Compound  Space group  Case  Method  Result
(100) Al18Mg3Mo2 surface  Fd-3m  Mg (out of MgAl4) termination above 4 Al and, on the other side, 2 Al termination above 4 Al (out of MgAl4) and 2 Al  r2SCAN  surface energy γ̄ (mean of top and bottom surfaces) 1.17 J/m2; mean tensile surface stress averaged over in-plane directions 2.4 N/m
(110) O3SZn4 surface  I-42m  Zn2OS termination above Zn and, on the other side, Zn termination above 2 O  r2SCAN  surface energy γ̄ (mean of top and bottom surfaces) 0.82 J/m2; position of filled surface states above the valence band edge 0.11 eV; mean tensile surface stress averaged over in-plane directions -0.2 N/m
(100) AuCaPt4 surface  F-43m  Au termination above 2 Pt and, on the other side, 2 Pt termination above Ca  r2SCAN  surface energy γ̄ (mean of top and bottom surfaces) 1.50 J/m2; mean tensile surface stress averaged over in-plane directions 1.5 N/m
(001) P2Pd2Sr surface  I4/mmm  a half layer of P termination above Sr and, on the other side, a half layer of P termination above 2 Pd  r2SCAN  surface energy γ̄ (mean of top and bottom surfaces) 0.92 J/m2; mean tensile surface stress averaged over in-plane directions 0.8 N/m
(01-12) AsCuGeSe surface  R3m  AsSe termination above CuGe and, on the other side, CuGe termination above AsSe  r2SCAN  surface energy γ̄ (mean of top and bottom surfaces) 0.54 J/m2; mean tensile surface stress averaged over in-plane directions 1.1 N/m
(001) Au3GeSr surface  P4/nmm  Au termination above 2 Sr and, on the other side, Ge termination above 4 Au  r2SCAN  surface energy γ̄ (mean of top and bottom surfaces) 0.79 J/m2; mean tensile surface stress averaged over in-plane directions 0.1 N/m
Co7Ga  Fm-3m  (100) surface, ending in Co3Ga over 4 Co and, on the other side, ending in 4 Co over Co3Ga  r2SCAN  surface energy γ̄ (mean of top and bottom surfaces) 2.19 J/m2; mean tensile surface stress averaged over in-plane directions 2.3 N/m
TaNb5Sb2  P-4m2  (101) surface, ending in TaNb over 2 Nb and, on the other side, ending in 2 Sb over 2 Nb  r2SCAN  surface energy γ̄ (mean of top and bottom surfaces) 2.09 J/m2; mean tensile surface stress averaged over in-plane directions 2.8 N/m
TbRu2Ge2  I4/mmm  (001) surface, ending in Tb over Ge and, on the other side, ending in Ge over 2 Ru  r2SCAN  surface energy γ̄ (mean of top and bottom surfaces) 1.36 J/m2; mean tensile surface stress averaged over in-plane directions 0.4 N/m
(001) Al7CaCuLa surface  P4mm  a half layer of Ca termination above Cu and, on the other side, a half layer of Ca termination above Al  r2SCAN  surface energy γ̄ (mean of top and bottom surfaces) 1.28 J/m2; mean tensile surface stress averaged over in-plane directions 0.0 N/m
(021) Ga2InSb3 surface  Cc  In termination above Sb and, on the other side, Sb termination above Ga  r2SCAN+rVV10  surface energy γ̄ (mean of top and bottom surfaces) 0.71 J/m2; mean tensile surface stress averaged over in-plane directions 0.4 N/m
(100) SiTa2 surface  I4/mcm  Si termination above Ta and, on the other side, Ta termination above Ta  r2SCAN  surface energy γ̄ (mean of top and bottom surfaces) 3.15 J/m2; mean tensile surface stress averaged over in-plane directions 3.0 N/m
(11-21) hexagonal PRuZr surface  -  RuP termination above Zr and, on the other side, 2 P termination above 2 Zr  r2SCAN  surface energy γ̄ (mean of top and bottom surfaces) 1.76 J/m2; mean tensile surface stress averaged over in-plane directions 1.3 N/m
CaLaCrWO6  Pc  (10-1) surface, ending in half a plane of O over 2 O, O, CaLaCrW, O and 2 O and, on the other side, ending in half a plane of O over O, CaLaCrW, O, 2 O and 2 O  r2SCAN+U  surface energy γ̄ (mean of top and bottom surfaces) 1.43 J/m2; surface LUMO depth below the bulk conduction band minimum 0.58 eV; mean tensile surface stress averaged over in-plane directions 0.1 N/m
(011) Al5V6Zn surface  Immm  Zn termination above V and, on the other side, V termination above Al and V  r2SCAN  surface energy γ̄ (mean of top and bottom surfaces) 2.21 J/m2; mean tensile surface stress averaged over in-plane directions 0.8 N/m
Fe5Ni3  Cmmm  (001) surface, ending in Fe2Ni2 over Fe3Ni and, on the other side, ending in Fe3Ni over Fe2Ni2  r2SCAN  surface energy γ̄ (mean of top and bottom surfaces) 2.38 J/m2; mean tensile surface stress averaged over in-plane directions 2.4 N/m
(001) CP2Sc6Se3 surface  C2/m  a half layer of P termination above Sc  r2SCAN  surface energy γ̄ (mean of top and bottom surfaces) 1.48 J/m2; mean tensile surface stress averaged over in-plane directions 1.0 N/m
(100) Ba4O15Sn5Sr surface  P4/mmm  Ba4SrO5 termination above Sn5O10 and, on the other side, Sn5O10 termination above Ba4SrO5  r2SCAN  surface energy γ̄ (mean of top and bottom surfaces) 1.21 J/m2; position of filled surface states above the valence band edge 0.22 eV; surface LUMO depth below the bulk conduction band minimum 0.76 eV; mean tensile surface stress averaged over in-plane directions 2.1 N/m
(10-10) Al3NiPdRhZr3 surface  P-6  Al termination above ZrNiAl, Al and Rh and, on the other side, Pd termination above Zr  r2SCAN  surface energy γ̄ (mean of top and bottom surfaces) 2.06 J/m2; mean tensile surface stress averaged over in-plane directions 0.7 N/m
(001) CeIn4Pd surface  Cmcm  In termination above In and CePdIn and, on the other side, In termination above CePdIn  r2SCAN  surface energy γ̄ (mean of top and bottom surfaces) 1.01 J/m2; mean tensile surface stress averaged over in-plane directions 0.7 N/m
(0001) Al8ScY3 surface  R3m  3 Al termination above Y, Al, Y, 3 Al and Sc and, on the other side, Y termination above Al and Sc  r2SCAN  surface energy γ̄ (mean of top and bottom surfaces) 1.37 J/m2; mean tensile surface stress averaged over in-plane directions 1.6 N/m
(101) Rh2Si2Y surface  I4/mmm  Rh termination above Si and, on the other side, Y termination above Rh  r2SCAN  surface energy γ̄ (mean of top and bottom surfaces) 2.10 J/m2; mean tensile surface stress averaged over in-plane directions 0.9 N/m
Cu2CoSnSe4  I-42m  (110) surface, ending in Se over 2 Cu and, on the other side, ending in CoSnSe2 over Se  r2SCAN  surface energy γ̄ (mean of top and bottom surfaces) 0.52 J/m2; mean tensile surface stress averaged over in-plane directions 0.4 N/m
(110) Dy2InPd2 surface  P4/mbm  Dy termination above 2 In and, on the other side, Pd termination above Dy2Pd2  r2SCAN  surface energy γ̄ (mean of top and bottom surfaces) 1.33 J/m2; mean tensile surface stress averaged over in-plane directions 1.1 N/m
BaMgIn11  C2/m  (021) surface, ending in In over In and MgIn3 and, on the other side, ending in BaIn4 over In  r2SCAN  surface energy γ̄ (mean of top and bottom surfaces) 0.40 J/m2; mean tensile surface stress averaged over in-plane directions 0.9 N/m
Ca2AuZn  Amm2  (100) surface, ending in CaZn over CaAu and, on the other side, ending in CaAu over CaZn  r2SCAN  surface energy γ̄ (mean of top and bottom surfaces) 0.78 J/m2; mean tensile surface stress averaged over in-plane directions 0.5 N/m
(10-11) O6RuSr4 surface  R-3c  Sr termination above O and, on the other side, O termination above 2 Sr  r2SCAN  surface energy γ̄ (mean of top and bottom surfaces) 1.14 J/m2; mean tensile surface stress averaged over in-plane directions 0.6 N/m
(20-1) Se4Ti11 surface  C2/m  TiSe termination above TiSe and Ti and, on the other side, Ti termination above Se  r2SCAN  surface energy γ̄ (mean of top and bottom surfaces) 1.37 J/m2; mean tensile surface stress averaged over in-plane directions 0.6 N/m
1H-CaAlSi  P-6m2  (0001) surface, ending in Ca over AlSi and, on the other side, ending in AlSi over Ca  r2SCAN  surface energy γ̄ (mean of top and bottom surfaces) 0.99 J/m2; mean tensile surface stress averaged over in-plane directions 1.1 N/m
AlTi7N8  Fm-3m  (311) surface, ending in half a plane of N over 4 Ti and, on the other side, ending in half a plane of N over AlTi3  r2SCAN  surface energy γ̄ (mean of top and bottom surfaces) 2.44 J/m2; mean tensile surface stress averaged over in-plane directions 0.9 N/m
(01-12) CaNbO3 surface  R3c  O termination above Ca and, on the other side, O termination above Nb  r2SCAN  surface energy γ̄ (mean of top and bottom surfaces) 1.22 J/m2; mean tensile surface stress averaged over in-plane directions 0.2 N/m
YCo3  R-3m  (0001) surface, ending in Co over Y and, on the other side, ending in Y over 3 Co  r2SCAN  surface energy γ̄ (mean of top and bottom surfaces) 1.59 J/m2; mean tensile surface stress averaged over in-plane directions 3.0 N/m